r2SCAN meta-GGA gives Fe–B–P metallic glass (73 at.% Fe, 8 at.% B and 19 at.% P) (remark: a learned potential made the glass) a cv (harmonic, 500 K) of 0.500 J/g·K and a cv (harmonic, 600 K) of 0.507 J/g·K. r²SCAN+rVV10 predicts that a-SiAlMgOx (Si:Al:Mg = 46:31:23) (remark: a learned potential made the glass) has a cv (harmonic, 500 K) of 1.01 J/g·K and a cv (harmonic, 600 K) of 1.06 J/g·K. r²SCAN+rVV10 predicts that amorphous Si63Ca37 oxide (remark: a learned potential made the glass) has a cv (harmonic, 100 K) of 0.288 J/g·K, a cv (harmonic, 150 K) of 0.440 J/g·K, a cv (harmonic, 200 K) of 0.560 J/g·K, a cv (harmonic, 250 K) of 0.655 J/g·K, a cv (harmonic, 300 K) of 0.732 J/g·K and a cv (harmonic, 400 K) of 0.846 J/g·K. r²SCAN+rVV10 predicts that a-Sb–Te (12 at.% Sb and 88 at.% Te) (remark: a learned potential made the glass) has a cv (harmonic, 100 K) of 0.169 J/g·K, a cv (harmonic, 150 K) of 0.183 J/g·K, a cv (harmonic, 200 K) of 0.189 J/g·K, a cv (harmonic, 250 K) of 0.191 J/g·K, a cv (harmonic, 300 K) of 0.193 J/g·K and a cv (harmonic, 400 K) of 0.194 J/g·K. r²SCAN+rVV10 predicts that amorphous Zn55Sn30Ga15 oxide (remark: a learned potential made the glass) has a cv (harmonic, 500 K) of 0.514 J/g·K and a cv (harmonic, 600 K) of 0.529 J/g·K. r²SCAN+rVV10 gives amorphous Al84Nb16 oxide (remark: a learned potential made the glass) a cv (harmonic, 100 K) of 0.202 J/g·K, a cv (harmonic, 150 K) of 0.355 J/g·K, a cv (harmonic, 200 K) of 0.489 J/g·K, a cv (harmonic, 250 K) of 0.599 J/g·K, a cv (harmonic, 300 K) of 0.684 J/g·K and a cv (harmonic, 400 K) of 0.802 J/g·K. r²SCAN+rVV10 predicts that amorphous C65H21Si14 at 1.864 g/cm³ (remark: a learned potential made the glass) has a cv (harmonic, 500 K) of 1.30 J/g·K and a cv (harmonic, 600 K) of 1.44 J/g·K. r²SCAN+rVV10 predicts that amorphous Hf59Si41 oxynitride with 33% N (remark: a learned potential made the glass) has a cv (harmonic, 100 K) of 0.128 J/g·K, a cv (harmonic, 150 K) of 0.192 J/g·K, a cv (harmonic, 200 K) of 0.245 J/g·K, a cv (harmonic, 250 K) of 0.288 J/g·K, a cv (harmonic, 300 K) of 0.322 J/g·K and a cv (harmonic, 400 K) of 0.369 J/g·K. r²SCAN+rVV10 predicts that a-TaAlTiOx (Ta:Al:Ti = 65:27:8) (remark: a learned potential made the glass) has a cv (harmonic, 500 K) of 0.420 J/g·K and a cv (harmonic, 600 K) of 0.438 J/g·K. r²SCAN+rVV10 gives a-TaLaHfOx (Ta:La:Hf = 39:33:28) (remark: a learned potential made the glass) a cv (harmonic, 100 K) of 0.136 J/g·K, a cv (harmonic, 150 K) of 0.194 J/g·K, a cv (harmonic, 200 K) of 0.238 J/g·K, a cv (harmonic, 250 K) of 0.270 J/g·K, a cv (harmonic, 300 K) of 0.294 J/g·K and a cv (harmonic, 400 K) of 0.324 J/g·K. r²SCAN+rVV10 gives a-Ge–Si–Se (48 at.% Ge, 12 at.% Si and 40 at.% Se) (remark: a learned potential made the glass) a cv (harmonic, 100 K) of 0.226 J/g·K, a cv (harmonic, 150 K) of 0.278 J/g·K, a cv (harmonic, 200 K) of 0.306 J/g·K, a cv (harmonic, 250 K) of 0.322 J/g·K, a cv (harmonic, 300 K) of 0.332 J/g·K and a cv (harmonic, 400 K) of 0.342 J/g·K. r²SCAN+rVV10 gives a-Si0.923N0.077:H (22 at.% H, density 1.981 g/cm³) (remark: a learned potential made the glass) a cv (harmonic, 500 K) of 0.969 J/g·K and a cv (harmonic, 600 K) of 1.01 J/g·K. r²SCAN+rVV10 gives a-Si-Ca-O-N (cation ratio Si:Ca = 80:20, N/(N+O) = 0.44) (remark: a learned potential made the glass) a cv (harmonic, 500 K) of 0.932 J/g·K and a cv (harmonic, 600 K) of 0.991 J/g·K. r²SCAN+rVV10 predicts that amorphous C54B26Si11N9 at 2.165 g/cm³ (remark: a learned potential made the glass) has a cv (harmonic, 100 K) of 0.182 J/g·K, a cv (harmonic, 150 K) of 0.355 J/g·K, a cv (harmonic, 200 K) of 0.532 J/g·K, a cv (harmonic, 250 K) of 0.700 J/g·K, a cv (harmonic, 300 K) of 0.850 J/g·K and a cv (harmonic, 400 K) of 1.09 J/g·K. r²SCAN+rVV10 predicts that a-HfSiSrOx (Hf:Si:Sr = 52:32:16) (remark: a learned potential made the glass) has a cv (harmonic, 500 K) of 0.419 J/g·K and a cv (harmonic, 600 K) of 0.437 J/g·K. r²SCAN+rVV10 gives amorphous Hf61Ta17Zr17Pb5 oxide (remark: a learned potential made the glass) a cv (harmonic, 500 K) of 0.341 J/g·K and a cv (harmonic, 600 K) of 0.352 J/g·K. r²SCAN+rVV10 gives a-TaNbZrGaOx (Ta:Nb:Zr:Ga = 59:22:10:9) (remark: a learned potential made the glass) a cv (harmonic, 100 K) of 0.147 J/g·K, a cv (harmonic, 150 K) of 0.218 J/g·K, a cv (harmonic, 200 K) of 0.272 J/g·K, a cv (harmonic, 250 K) of 0.313 J/g·K, a cv (harmonic, 300 K) of 0.344 J/g·K and a cv (harmonic, 400 K) of 0.384 J/g·K. r2SCAN meta-GGA predicts that Ni–Mo metallic glass (55 at.% Ni and 45 at.% Mo) (remark: a learned potential made the glass) has a cv (harmonic, 500 K) of 0.322 J/g·K and a cv (harmonic, 600 K) of 0.325 J/g·K. r²SCAN+rVV10 gives a-SiBGeSrOx (Si:B:Ge:Sr = 52:28:12:8) (remark: a learned potential made the glass) a cv (harmonic, 100 K) of 0.265 J/g·K, a cv (harmonic, 150 K) of 0.393 J/g·K, a cv (harmonic, 200 K) of 0.501 J/g·K, a cv (harmonic, 250 K) of 0.591 J/g·K, a cv (harmonic, 300 K) of 0.669 J/g·K and a cv (harmonic, 400 K) of 0.788 J/g·K. r²SCAN+rVV10 predicts that a-In–As–Te–Se (14 at.% In, 5 at.% As, 9 at.% Te and 72 at.% Se) (remark: a learned potential made the glass) has a cv (harmonic, 500 K) of 0.279 J/g·K and a cv (harmonic, 600 K) of 0.280 J/g·K. r²SCAN+rVV10 predicts that a-Si-Al-B-O-N (cation ratio Si:Al:B = 78:14:8, N/(N+O) = 0.14) (remark: a learned potential made the glass) has a cv (harmonic, 100 K) of 0.246 J/g·K, a cv (harmonic, 150 K) of 0.401 J/g·K, a cv (harmonic, 200 K) of 0.533 J/g·K, a cv (harmonic, 250 K) of 0.646 J/g·K, a cv (harmonic, 300 K) of 0.742 J/g·K and a cv (harmonic, 400 K) of 0.888 J/g·K. r²SCAN+rVV10 predicts that amorphous As29Se53Te18 (remark: a learned potential made the glass) has a cv (harmonic, 100 K) of 0.212 J/g·K, a cv (harmonic, 150 K) of 0.246 J/g·K, a cv (harmonic, 200 K) of 0.263 J/g·K, a cv (harmonic, 250 K) of 0.271 J/g·K, a cv (harmonic, 300 K) of 0.276 J/g·K and a cv (harmonic, 400 K) of 0.281 J/g·K. r²SCAN+rVV10 gives a-B–N (68 at.% B and 32 at.% N, density 3.021 g/cm³) (remark: a learned potential made the glass) a cv (harmonic, 100 K) of 0.0936 J/g·K, a cv (harmonic, 150 K) of 0.253 J/g·K, a cv (harmonic, 200 K) of 0.456 J/g·K, a cv (harmonic, 250 K) of 0.667 J/g·K, a cv (harmonic, 300 K) of 0.867 J/g·K and a cv (harmonic, 400 K) of 1.19 J/g·K. r²SCAN+rVV10 predicts that a-SiZnAlOx (Si:Zn:Al = 70:24:6) (remark: a learned potential made the glass) has a cv (harmonic, 100 K) of 0.264 J/g·K, a cv (harmonic, 150 K) of 0.394 J/g·K, a cv (harmonic, 200 K) of 0.501 J/g·K, a cv (harmonic, 250 K) of 0.589 J/g·K, a cv (harmonic, 300 K) of 0.662 J/g·K and a cv (harmonic, 400 K) of 0.772 J/g·K. r2SCAN meta-GGA gives amorphous Fe38Co27B24Sc11 (remark: a learned potential made the glass) a cv (harmonic, 100 K) of 0.239 J/g·K, a cv (harmonic, 150 K) of 0.342 J/g·K, a cv (harmonic, 200 K) of 0.406 J/g·K, a cv (harmonic, 250 K) of 0.447 J/g·K, a cv (harmonic, 300 K) of 0.474 J/g·K and a cv (harmonic, 400 K) of 0.507 J/g·K. r²SCAN+rVV10 predicts that a-SiSrZrAlOx (Si:Sr:Zr:Al = 57:22:15:6) (remark: a learned potential made the glass) has a cv (harmonic, 100 K) of 0.239 J/g·K, a cv (harmonic, 150 K) of 0.353 J/g·K, a cv (harmonic, 200 K) of 0.445 J/g·K, a cv (harmonic, 250 K) of 0.518 J/g·K, a cv (harmonic, 300 K) of 0.578 J/g·K and a cv (harmonic, 400 K) of 0.664 J/g·K. r²SCAN+rVV10 gives a-AlBSiCaOx (Al:B:Si:Ca = 62:20:11:7) (remark: a learned potential made the glass) a cv (harmonic, 100 K) of 0.256 J/g·K, a cv (harmonic, 150 K) of 0.424 J/g·K, a cv (harmonic, 200 K) of 0.570 J/g·K, a cv (harmonic, 250 K) of 0.691 J/g·K, a cv (harmonic, 300 K) of 0.790 J/g·K and a cv (harmonic, 400 K) of 0.934 J/g·K. r²SCAN+rVV10 predicts that amorphous silicon germanium calcium oxide (Ge/(Si+Ge+Ca) = 0.1, Ca/(Si+Ge+Ca) = 0.08) (remark: a learned potential made the glass; the cells have voids) has a cv (harmonic, 500 K) of 0.902 J/g·K and a cv (harmonic, 600 K) of 0.959 J/g·K. r²SCAN+rVV10 gives a-In-Sn-O (cation ratio In:Sn = 60:40) (remark: a learned potential made the glass) a cv (harmonic, 100 K) of 0.160 J/g·K, a cv (harmonic, 150 K) of 0.234 J/g·K, a cv (harmonic, 200 K) of 0.292 J/g·K, a cv (harmonic, 250 K) of 0.334 J/g·K, a cv (harmonic, 300 K) of 0.364 J/g·K and a cv (harmonic, 400 K) of 0.402 J/g·K. r²SCAN+rVV10 predicts that a-Si-La-O-N (cation ratio Si:La = 89:11, N/(N+O) = 0.65) (remark: a learned potential made the glass) has a cv (harmonic, 100 K) of 0.175 J/g·K, a cv (harmonic, 150 K) of 0.298 J/g·K, a cv (harmonic, 200 K) of 0.408 J/g·K, a cv (harmonic, 250 K) of 0.504 J/g·K, a cv (harmonic, 300 K) of 0.584 J/g·K and a cv (harmonic, 400 K) of 0.703 J/g·K. r²SCAN+rVV10 gives a-As–Se (8 at.% As and 92 at.% Se) (remark: a learned potential made the glass) a cv (harmonic, 100 K) of 0.230 J/g·K, a cv (harmonic, 150 K) of 0.268 J/g·K, a cv (harmonic, 200 K) of 0.287 J/g·K, a cv (harmonic, 250 K) of 0.297 J/g·K, a cv (harmonic, 300 K) of 0.303 J/g·K and a cv (harmonic, 400 K) of 0.309 J/g·K. r²SCAN+rVV10 gives amorphous Hf42Te58 oxide (remark: a learned potential made the glass) a cv (harmonic, 100 K) of 0.150 J/g·K, a cv (harmonic, 150 K) of 0.212 J/g·K, a cv (harmonic, 200 K) of 0.258 J/g·K, a cv (harmonic, 250 K) of 0.293 J/g·K, a cv (harmonic, 300 K) of 0.319 J/g·K and a cv (harmonic, 400 K) of 0.352 J/g·K.